formula; symmetry; case; functional; result
B2 CoFe; -; -1.2% biaxial strain in the (110) plane; MACE-MPA-0 (machine-learned potential); "strain energy 4.633 meV/atom; mean in-plane stress σ_∥ (positive = tensile) -5.422 GPa"
In5GaAs3PSb2; P1; +2.4% biaxial strain in the (010) plane; r2SCAN; "strain energy 7.423 meV/atom; mean in-plane stress σ_∥ (positive = tensile) 1.701 GPa"
antiperovskite Ca3SnO; Pm-3m; -0.75% biaxial strain in the (111) plane; optB88-vdW; "strain energy 1.262 meV/atom; mean in-plane stress σ_∥ (positive = tensile) -1.121 GPa"
ScInAl2N4; R-3m; -3.6% biaxial strain in the (0001) plane; r2SCAN; "strain energy 50.78 meV/atom; mean in-plane stress σ_∥ (positive = tensile) -23.56 GPa"
cubic CdSe; F-43m; -1% biaxial strain in the (110) plane; PET-MAD-S 1.6 (machine-learned potential); "strain energy 1.387 meV/atom; mean in-plane stress σ_∥ (positive = tensile) -0.754 GPa"
CuAu-type CuInS2; -; -1% biaxial strain in the (001) plane; PBEsol; "strain energy 1.020 meV/atom; mean in-plane stress σ_∥ (positive = tensile) -0.800 GPa"
InBN2; P-4m2; -1.5% uniaxial strain along [001]; PBEsol; "strain energy 2.317 meV/atom; axial stress under uniaxial loading (tensile positive) -4.777 GPa"
SrCuAsF; P4/nmm; +1.12% shear strain between [100] and [001]; SevenNet-0 (machine-learned potential); "strain energy 0.175 meV/atom; shearing stress (τ) 0.269 GPa"
MgZr3; I4/mmm; +1.5% biaxial strain in the (001) plane; BEEF-vdW; "strain energy 4.120 meV/atom; mean in-plane stress σ_∥ (positive = tensile) 1.954 GPa"
B-V2O5; C2/c; +4.5% biaxial strain in the (010) plane, other dimensions held; r2SCAN+D3(BJ)-ATM; "strain energy 40.18 meV/atom; mean in-plane stress σ_∥ (positive = tensile) 12.53 GPa"
Ca2CuO3; Immm; -3% uniaxial strain along [100]; PET-OMat-S (machine-learned potential); "strain energy 6.059 meV/atom; axial stress under uniaxial loading (tensile positive) -5.207 GPa"
AlGa2PAs2; I-4m2; +2% uniaxial strain along [100]; LDA; "strain energy 3.227 meV/atom; axial stress under uniaxial loading (tensile positive) 2.393 GPa"
ordered MoS0.5Te1.5; P-3m1; -3% biaxial strain in the (0001) plane; rVV10; "strain energy 23.24 meV/atom; mean in-plane stress σ_∥ (positive = tensile) -5.343 GPa"
cubic BaF2; Fm-3m; -1% biaxial strain in the (001) plane; PET-OMAD-S (machine-learned potential); "strain energy 1.089 meV/atom; mean in-plane stress σ_∥ (positive = tensile) -0.904 GPa"
GaAl3P2Bi2; R3m; -1.5% biaxial strain in the (0001) plane; SG4; "strain energy 4.513 meV/atom; mean in-plane stress σ_∥ (positive = tensile) -1.896 GPa"
zinc-blende ZnO; -; +2.4% uniaxial strain along [001], other dimensions held; Tersoff (force field); "strain energy 4.248 meV/atom; axial stress under uniaxial loading (tensile positive) 4.844 GPa"